DFT results

* monoclinic Ti10O13 in C2/m: r2SCAN density 4.98 g/cm³, energy above competing phases 43 meV/atom, cohesive energy 6.64 eV/atom, states at Fermi level 0.35 per eV per atom